Computed values

B at the Hg position in cinnabar-type mercuric selenide (1 out of 12) was studied in DFT-HSE06, where its theoretical gap between filled and empty levels equals 0.000 eV.

Within DFT-r2SCAN, Se at the Te position (4-fold site) in Sc3Te4 in P-1, No. 2 (1 out of 20) is found to have a lattice constant a of 4.126 Å, a lattice constant b of 7.215 Å, a lattice constant c of 7.930 Å, a mean distance from the doped site to its 4 nearest neighbours of 2.725 Å and a change in volume per atom of -0.834 %.